Calculated properties

PBEsol run on Mo5CrTa4C4N6 in P3m1, trigonal, close pair (remark: doubtful: the cells may differ in a second way, such as a distortion that only some of them made, so their differences needn't come from the stated change) finished: E_int of the pair (< 0 for attraction) = -0.130 eV
LDA run on Ni3La4CO7 in C2, monoclinic, middle pair (remark: doubtful: it includes the strain energy of another functional's geometry) finished: E_int of the pair (< 0 for attraction) = -0.315 eV
PBEsol run on AlGe9Si2 in P1, triclinic, middle pair (remark: doubtful: the reference from which the result counts may be unsound) finished: E_int of the pair (< 0 for attraction) = 0.125 eV
LDA run on Sn7LiRh4 in Imma, orthorhombic, far pair (remark: doubtful: it includes the strain energy of another functional's geometry) finished: E_int of the pair (< 0 for attraction) = 0.225 eV
MS1 run on As14Au2Te19 in P1, triclinic, middle pair (remark: doubtful: it includes the strain energy of another functional's geometry) finished: E_int of the pair (< 0 for attraction) = -0.784 eV
PBEsol run on Pd11SiIn4 in Cm, monoclinic, close pair (remark: doubtful: the reference from which the result counts may be unsound) finished: E_int of the pair (< 0 for attraction) = -0.884 eV
rVV10 run on Ge3Bi10Se2Te21 in Cm, monoclinic, middle pair finished: E_int of the pair (< 0 for attraction) = -0.295 eV
r2SCAN+D3(BJ) run on Sn2Zn2Cu4CSe7 in P1, triclinic, close pair (remark: doubtful) finished: E_int of the pair (< 0 for attraction) = 0.059 eV
PET-OMAD-S (machine-learned potential) run on Ga11CdSc4 in Ama2, orthorhombic, far pair finished: E_int of the pair (< 0 for attraction) = 0.032 eV
LDA run on Al15Ga6Si2P19 in Cm, monoclinic, close pair (remark: doubtful: it includes the strain energy of another functional's geometry) finished: E_int of the pair (< 0 for attraction) = -0.634 eV
HSE06 run on Bi2Ag5MgSe8 in I-4m2, tetragonal, far pair (remark: doubtful: it includes the strain energy of another functional's geometry) finished: E_int of the pair (< 0 for attraction) = -0.009 eV
PBEsol run on Pb7Na2Cs6Sb in P1, triclinic, far pair (remark: doubtful) finished: E_int of the pair (< 0 for attraction) = 0.097 eV
r²SCAN run on LuCa5Sr3As6 in P31m, trigonal, middle pair finished: E_int of the pair (< 0 for attraction) = 0.097 eV
TM run on Re2Zr13Te12 in I4, tetragonal, middle pair (remark: doubtful: it includes the strain energy of another functional's geometry) finished: E_int of the pair (< 0 for attraction) = -0.097 eV
HSE06 run on Mn3Al8CdSi in Cm, far pair (remark: doubtful: it includes the strain energy of another functional's geometry) finished: E_int of the pair (< 0 for attraction) = -5.103 eV
PBEsol run on BiPt14Si20 in Pm, monoclinic, middle pair (remark: doubtful: the cells may differ in a second way, such as a distortion that only some of them made, so their differences needn't come from the stated change) finished: E_int of the pair (< 0 for attraction) = -0.086 eV
LDA run on Zr5TaAsN5 in P1, middle pair (remark: doubtful: it includes the strain energy of another functional's geometry) finished: E_int of the pair (< 0 for attraction) = -1.143 eV
CHGNet 0.3.0 (machine-learned potential) run on Zr3Rb6S2F16 in P1, triclinic, close pair finished: E_int of the pair (< 0 for attraction) = -2.305 eV
r²SCAN run on ScMg11B4N12 in Cm, monoclinic, close pair (remark: doubtful) finished: E_int of the pair (< 0 for attraction) = -0.262 eV
PBEsol run on Sn2Cu4Be2PS7 in Cm, monoclinic, far pair finished: E_int of the pair (< 0 for attraction) = -0.004 eV
CHGNet 0.3.0+D3(BJ) (machine-learned potential) run on Ga6In3As8Te in R3m, rhombohedral, far pair finished: E_int of the pair (< 0 for attraction) = 0.029 eV
r²SCAN run on Cd2Al10Ag3Au9Sr6 in P2, monoclinic, far pair (remark: doubtful: the reference from which the result counts may be unsound) finished: E_int of the pair (< 0 for attraction) = 0.083 eV
r²SCAN run on Li2H2Zn2C2SeO7 in Pm, monoclinic, middle pair finished: E_int of the pair (< 0 for attraction) = 0.275 eV
TM run on YCd7Se8 in P4/mmm, far pair (remark: doubtful: it includes the strain energy of another functional's geometry) finished: E_int of the pair (< 0 for attraction) = 0.782 eV